Simulation summary

1. hexagonal diamond elemental silicon [P63/mmc, #194]: PET-OMAD-S (machine-learned potential) directionally averaged lattice thermal conductivity κ_L at room temperature 91.87 W/(m K), phonon thermal conductivity perpendicular to the c-axis at room temperature 95.27 W/(m K), κ_ph ∥ c at room temperature 85.09 W/(m K), directionally averaged lattice thermal conductivity at room temperature without isotope scattering 96.16 W/(m K); vs measured: Si (Fd-3m): thermal conductivity 1.45 W/(cm K) (n-type); Si (diamond, Fd-3m): thermal conductivity 1.45 W/(cm K) (300 K), thermal conductivity 1.5 W/(cm K)
2. La6As2PSb3 [C2/m, #12]: MS2 DOS within ~0.4 eV of E_F 0.181 states/eV per atom
3. LiTiRhGe [F-43m, #216]: PET-MAD-S 1.6 (machine-learned potential) formation energy -0.67 eV atom⁻¹
4. MgNb2O5 [Cmcm, #63]: r2SCAN density ρ 4.269 g/cm³, mean NN distance 1.907 Å, lattice constant a 3.928 Å, b 10.14 Å, length of lattice vector c 11.33 Å, Nb-site bond distance averaged over the first neighbor shell 1.754 Å
5. Sr2AsCl [R-3m]: PET-OMat-S (machine-learned potential) bulk modulus 27 GPa
6. CuAlC4N4 [P-43m, #215]: r2SCAN density ρ 1.641 g/cm³, mean NN distance 1.313 Å, lattice constant a 5.817 Å, mean distance between the aluminum site and the 4 closest atoms 1.959 Å
7. Y2ScInN4 [P4/mmm, #123]: PBEsol second-order elastic constant C44 123.7 GPa, Hill-averaged Poisson ratio 0.221, longitudinal acoustic velocity (polycrystalline average) 7.389 km/s, speed of sound (shear waves, polycrystal) 4.421 km/s, θ_D from the mean sound velocity 616.1 K
8. BaCaAg4Sn4 [Cmmm, #65]: PBEsol DOS within ~0.4 eV of E_F 0.361 states/eV per atom, highest phonon frequency at q = 0 for the cell used in the calculation 186.1 1/cm, alloy formation enthalpy from the I4/mmm parent compounds BaAg2Sn2 and CaAg2Sn2 8.417 meV per atom
9. anti-Ruddlesden–Popper Ca4As2O [I4/mmm]: PBEsol second-order elastic constant C33 117.2 GPa, second-order elastic constant C44 38.53 GPa, Hill-averaged Poisson ratio 0.213, longitudinal acoustic velocity (polycrystalline average) 5.866 km/s, speed of sound (shear waves, polycrystal) 3.543 km/s, θ_D from the mean sound velocity 415.1 K
10. In3GaP2Sb2 [R3m], +3.6% biaxial strain in the (0001) plane: PBEsol (remark: without LO-TO splitting) highest-frequency Γ mode without LO–TO splitting 326 1/cm
11. HfO2 [P42/nmc], at 2.5 GPa: HSE06 calculated E_g 6.39 eV; vs measured: HfO2 (phase not stated) at ambient pressure: band gap 5.65 eV (300 K)
12. carbon ditelluride [R-3c, #167]: optPBE-vdW (remark: without LO-TO splitting) highest-frequency Γ mode without LO–TO splitting 1087 1/cm
13. ZnHg3S2Te2 [R3m]: Stillinger-Weber (force field) bulk modulus 55 GPa
14. TiW5Sb2 [P-4m2, #115]: optB86b-vdW calculated E_g 0.00 eV
15. Zn5S3Se2 [C2, #5]: PBEsol atomic volume 20.4 Å³ per atom
16. phosphorus(III) fluoride [Ama2, #40], at 0.5 GPa: HSE06+D3(BJ) (remark: without LO-TO splitting) highest-frequency Γ mode without LO–TO splitting 867 1/cm